compound; space group; system; theory; result
Hg2ZnTe3; Imm2; (010) surface, 20.0 Å film; HSE; calculated lowest direct band-gap energy E_dir 1.080 eV
SrAg2; #74; neutral V_Sr defect, periodic cell with 24 atoms; GGA-PBEsol; average DOS within approximately ±0.4 eV of the Fermi level 0.350 states/eV per atom